formula, symmetry, case, functional, remark, result
LaScO3 (perovskite), -, "(001) film at -2% biaxial strain, space group P21/m, pseudocubic axes a ≤ b", DFT (LDA), the same calculation in r2SCAN+rVV10 missed its lab check; r2SCAN+rVV10 missed a lab check of how strain shifts anatase's soft mode, frequency of the a-polarised soft phonon 174 cm⁻¹; ω_soft (E ∥ b) 148 cm⁻¹; c-axis soft-mode frequency 174 cm⁻¹; soft-mode fraction of the ionic dielectric constant along a 0.20; ratio of the soft-mode dielectric strength to the ionic permittivity along b 0.51; relative weight of the soft mode in the phonon part of the permittivity (E ∥ c) 0.33
*SiF2(CH3)2 → *SiF(CH3)2 + *F over Ru(0001), -, -, rev-vdW-DF2, this method missed its lab check; DFT didn't follow the whole path, "forward barrier E_a,fwd, referenced to the adsorbed reactant 0.80 eV; transition-state energy relative to the gas-phase reactant 0.40 eV"
*CH3C(N)NCH2O → *CH3C(N)NCHO + *H over Cu(111), -, -, RPBE//rev-vdW-DF2, -, "forward barrier E_a,fwd, referenced to the adsorbed reactant 0.78 eV"
Ir (iridium), #225, (111)-oriented surface, optB88-vdW//rev-vdW-DF2, not checked against measurements, surface formation energy 2.44 J/m^2
amorphous HfO2 with 6.7×10¹⁴ OH/cm², -, "reaction O-H* + butanal → O-(butanal·H)*, 1.19 nm² cell", rev-vdW-DF2//r2SCAN+rVV10, r2SCAN+rVV10 missed its lab check on barriers; one patch of a glass that a learned potential made; other bonds change too, activation barrier from the adsorbed state 0.60 eV; E_TS − E(separated reactants) -0.41 eV
gas-phase reaction TiCl(OMe)3 → TiCl(OMe)2 + OMe, -, -, CCSD(T)//PBE0-D3(BJ), not checked against measurements, bond dissociation enthalpy at 298 K 400.7 kJ mol⁻¹
anatase TiO2 with 1 Be for Ti and 2 interstitial H in 16 formula units, -, "lowest arrangement found, stress-free, space group P1, the ideal anatase cell's axes a ≤ b", PBEsol on r2SCAN+rVV10 geometries, this method missed its lab check, a-axis high-frequency permittivity ε_∞ 6.51; ε_∞ along b 6.56; ε^∞_cc 5.88
amorphous In-Ga-Zn-O (In:Ga:Zn = 2:1:3), -, "In atom (neighbours O at 2.10, 2.14, 2.17, 2.21, 2.29 and 2.51 Å; nearest metal Zn at 2.90 Å; 2.34 Å from the defect) at interstitial H (charge +1; as a hydroxyl; nearest metals Zn at 2.3 Å, In at 2.3 Å, Zn at 2.4 Å, Ga at 2.7 Å and Zn at 3.0 Å)", r2SCAN ΔSCF, "not checked against measurements; a learned potential made the glass; without the cell's charged background, about 0.2 eV higher per unit of positive charge", In 3d core-level shift (CLS) from the mean In binding energy in the pristine film 0.38 eV
InGaZnO4 (amorphous), -, "O atom (neighbours Zn at 2.09 Å (which has 3 O), In at 2.10 Å (6 O), In at 2.25 Å (5 O), In at 2.33 Å (6 O); 2.57 Å from the defect) at an O vacancy (charge 0; the missing O was bonded to 1 In, 1 Ga and 2 Zn; nearest metals Zn at 1.5 Å, Ga at 2.0 Å, Zn at 2.3 Å, In at 2.9 Å and Ga at 3.3 Å)", DFT (r2SCAN), such values missed their lab check; a learned potential made the glass, C_Q(¹⁷O) 2.18 MHz; η (EFG) 0.21
amorphous In-Ga oxide (In:Ga = 1:1), -, "Ga atom (bonded to 4 O; 2.85 Å from the defect) at interstitial H (charge +1; as a hydroxyl; nearest metals Ga at 2.3 Å, Ga at 2.3 Å, Ga at 2.5 Å, Ga at 2.9 Å and In at 3.2 Å)", DFT (r2SCAN), "not checked against measurements; a learned potential made the glass; without the cell's charged background, about 0.2 eV higher per unit of positive charge; with the core hole its sign may differ", Ga 1s BE shift (initial state only) vs. mean Ga BE of the defect-free film 0.09 eV; defect-induced initial-state shift in the Ga 1s binding energy of the same atom 0.36 eV
RuAl (ruthenium aluminide), #221, "unsupported nanowire of diameter 1.2 nm with its axis along [110], made, 36 atoms per repeat, as Al18Ru18, 300 K, current along the wire", DFT (r2SCAN), "not checked against measurements; magnetic here, unlike the bulk, perhaps spuriously; functionals differ widely on its moments", ballistic conductance at -0.2 eV relative to the Fermi level 7.93 G₀; ballistic conductance at -0.1 eV relative to the Fermi level 6.74 G₀; ballistic conductance at +0.1 eV relative to the Fermi level 4.93 G₀; ballistic conductance at +0.2 eV relative to the Fermi level 6.08 G₀
(2×1) O/Mo(110) surface (1/2 ML O in 3-fold hollows) with an additional 3.6 adsorbed F per nm², -, "reaction 1/2 F2(g) → F(surface), 1.12 nm² cell", RPBE//r2SCAN+rVV10, r2SCAN+rVV10 missed its lab check, average reaction energy from zero to this coverage -3.35 eV
low-cristobalite SiO2 (101) facet terminated by single silanols at 4.9/nm², -, "Cl atom (bonded to Sn; 4.5 Å above the adsorbate-free surface's top heavy atom) of intact adsorbed SnCl4, coverage 0.61 per nm²", PBEsol ΔSCF on r2SCAN+rVV10 geometries, not checked against measurements, Cl 2p3/2 core-level shift (CLS) from the line of Cl bound to Sn in gas-phase SnCl4 -1.55 eV
surface dissociation step CH3CCHC(CH2)O* + * → CH3CCHCCH2* + O* on Co/Si-terminated CoSi(100), -, -, rev-vdW-DF2, not checked against measurements, reaction energy with each species adsorbed separately -0.41 eV
alpha-alumina, -, "Ru_Al, net spin 1 μB at charge 0 and 0 μB at charge -1", r2SCAN + one-dimensional multiphonon theory with HSE06 coupling, "from an extrapolated curve; other routes probably dominate; such values missed their lab check badly, and real capture can be far faster", "hole capture cross-section σ_p at room temperature via direct multiphonon emission, defect charge q = -1 before capture 2.8e-23 cm²"
dissociation step *Al(CH2CHCH2)(C2H5)2 → *Al(C2H5)2 + *CH2CHCH2 on the (110) facet of NiAl terminated by both Al and Ni, -, -, harmonic transition-state theory on RPBE//rev-vdW-DF2, "the reactant is unbound in this method, so this means little", "log10(k_1/s⁻¹), forward step, T = 200 °C 12.9; log10(k_1/s⁻¹), forward step, T = 300 °C 12.9; log10(k_1/s⁻¹), forward step, T = 400 °C 13.0"
reaction Al(dmap)(CH3)2* → Al(CH3)2* + dmap* on Al-terminated θ-CuAl2(001), -, dmap: 1-dimethylamino-2-propoxide, harmonic transition-state theory on rev-vdW-DF2, this method missed its lab check on barriers, "log10(k_1/s⁻¹), forward step, T = 200 °C 2.5; log10(k_1/s⁻¹), forward step, T = 300 °C 4.2; log10(k_1/s⁻¹), forward step, T = 400 °C 5.4; log10(k_rev/s⁻¹) at 300 °C, per site at unit coverages 6.3; base-10 logarithm of the reactive sticking coefficient at 300 °C -0.6"
H_i near the a-Al2O3/a-InGaZn4O7 interface, -, "1.1 Å into the amorphous Al2O3 from interface 1, bonded to 1 O at charge +1, bonded to 1 Ga + 1 Zn at charge -1", hybrid DFT (HSE06), one site in one model; its depth differs with its charge, "total spin magnetic moment (q = -1) 0.00 Bohr magnetons; shortest bond length of the H atom, to Zn, charge state -1 1.607 Å; IAO charge of the H atom, charge state -1 -0.45 e"
reaction Rh(acac)(CO)2* → Rh(CO)2* + acac* on Rh(111) precovered with 23.5 B per nm², -, "1.57 nm² cell, acac: acetylacetonate", rev-vdW-DF2, the layer has a lower arrangement that the search missed; the saddle has no imaginary mode on a rigid slab; the surface itself rearranges; the search may have missed a lower arrangement of the layer, d(Rh–O) at the transition state for the bond being cleaved 2.29 Å; net adsorbate charge at the transition state from Bader analysis -2.73 e; zero-point energy correction to the forward activation energy -0.03 eV
H-terminated Si(001)-(2×1) except at the reaction site, -, "reaction SiH4(g) → SiH3* + H* (dissociative adsorption) at the two atoms of one dimer (bare Si and bare Si), 2.36 nm² cell", HSE06-D3(BJ)//r2SCAN+rVV10, r2SCAN+rVV10 missed its lab check on barriers, "activation energy from the adsorbed state 0.21 eV; saddle-point energy relative to the separated reactants -0.20 eV; reverse barrier height E_b,rev 2.24 eV; overall energy barrier (largest rise from any state to a later one) 0.21 eV"
gas-phase dissociation CF2=CFCH=CH2 → CF2CFCHCH + H, -, "parent molecule: 1,1,2-trifluoro-1,3-butadiene", PBE0-D3(BJ)//ωB97X-D3(BJ), not checked against measurements, bond cleavage energy at 0 K 4.68 eV
gas-phase reaction MoO2Br2 + Si(NH2)4 → MoO(NHSi(NH2)3)(OH)Br2, -, second reactant: a molecular model of an amino group; surface modeled: silicon nitride, transition-state theory with Eckart tunneling on r2SCAN-D4//ωB97X-D3(BJ) (ωB97X-V for some structures), "not checked against measurements; another of the model's groups binds in the highest saddle, which may lie too low", log10(k_∞/cm³ molecule⁻¹ s⁻¹) at 100 °C -22.1; log10(k_∞/cm³ molecule⁻¹ s⁻¹) at 200 °C -20.8; log10(k_∞/cm³ molecule⁻¹ s⁻¹) at 300 °C -19.9; log10(k_∞/cm³ molecule⁻¹ s⁻¹) at 400 °C -19.3
the reaction Co(CO)4(g) + 2 SiHCl3(g) + 2 H2(g) → CoSi2(s) + 4 CO(g) + 6 HCl(g), -, -, optB88-vdW//rev-vdW-DF2, "this method missed its lab check, putting depositions too far uphill", "electronic contribution to the reaction energy 5.83 eV; Gibbs reaction energy at 200 °C, all gases at 1 bar each 2.44 eV; Gibbs reaction energy at 300 °C, all gases at 1 bar each 1.78 eV; Gibbs reaction energy at 400 °C, all gases at 1 bar each 1.13 eV"
polar orthorhombic (Pca21) HfO2 with In on 12.5% of the cation sites and compensating vacancies on 3.12% of the O sites, -, "stress-free, one quasi-random Hf28In4O62 cell, uniform polarization reversal with oxygen crossing the cation planes, through Pbcm", DFT (r2SCAN), not checked against measurements, "switching barrier E_b 166.5 meV per formula unit; relative energy of the reversed state (initial state = 0, dopants not redistributed) 7.3 meV per formula unit; P_sp (half the switching charge along c) 70.1 μC/cm2"
the reaction HBr* → Br* + H* on Al-terminated γ-TiAl(110), -, -, optB88-vdW//rev-vdW-DF2, the same calculation in rev-vdW-DF2 missed its lab check, "forward barrier E_a,fwd, referenced to the adsorbed reactant 0.02 eV; transition-state energy relative to the gas-phase reactant -0.29 eV"
wurtzite aluminum nitride, -, "C_N, net spin 2 μB at charge +1 and 1 μB at charge 0", HISS, such values missed their lab check, "reorganization energy in charge state +1, from the optimized geometry of charge state 0 0.86 eV; Huang–Rhys factor in charge state +1, starting from the geometry of charge state 0 14; effective harmonic phonon energy of the q = +1 potential energy curve in the +1/0 configuration coordinate diagram 53 meV; reorganization energy in charge state 0, from the optimized geometry of charge state +1 0.97 eV; Huang–Rhys factor in charge state 0, starting from the geometry of charge state +1 14; effective harmonic phonon energy of the q = 0 potential energy curve in the +1/0 configuration coordinate diagram 61 meV"
amorphous In-Ga-Zn-O (In:Ga:Zn = 1:3:6), -, "Zn atom (bonded to 3 O; to 4 O without the defect; 1.87 Å from the defect) at an O vacancy (charge 0; the missing O was bonded to 1 Ga and 3 Zn; nearest metals Ga at 1.6 Å, Zn at 1.6 Å, Zn at 1.9 Å, Zn at 2.5 Å and Zn at 3.3 Å)", HSE06 on r2SCAN geometries, such values missed their lab check; a learned potential made the glass, ⁶⁷Zn NQCC (C_Q) 20.2 MHz
Nb, Im-3m, S on Nb's site, LAK + defect scattering theory, -, "residual resistivity increase per at.% of defects, dilute limit 7.48 μΩ cm per at.%"
gas-phase dissociation Ga(tBu)3⁻ → Ga(tBu)2 + tBu⁻, -, -, ωB97M-V//ωB97X-D3(BJ), not checked against measurements, reaction energy for dissociation at 0 K 2.98 eV
atomic H adsorbed on Si-terminated tetragonal MoSi2(112) precovered with 14.5 Si per nm², -, 1.24 nm² cell, rev-vdW-DF2, the layer is metastable, "shortest H-Si distance (adsorbate H, surface Si) 1.50 Å"
rutile germanium dioxide, -, "Zn_Ge, in its lowest form at each charge", DFT (r2SCAN), not checked against measurements, "relaxation volume at charge -2, Fermi level at the top of the valence band 7.9 Å3; Ω_rel for q = -2 with E_F at the conduction-band minimum -8.6 Å3; change in formation energy per unit tensile biaxial strain in the (001) plane for charge state -2 with the Fermi level at the valence band maximum -147 meV/%; formation energy change per unit tensile strain under [100] uniaxial stress, q = -2, E_F at the valence band maximum -39 meV/%"
GaN (gallium nitride), #186, "90° basal-plane Shockley partial, Burgers vector 1/3⟨1-100⟩, line along ⟨11-20⟩, glide plane (0001), lowest core structure found, dipole array with cores 15 Å apart", DFT (r2SCAN), not checked against measurements, elastic energy prefactor Kb²/(4π) of the dislocation line 0.258 eV/Å; dislocation excess volume per unit length (average of Ga and N cores) 0.9 Å³/Å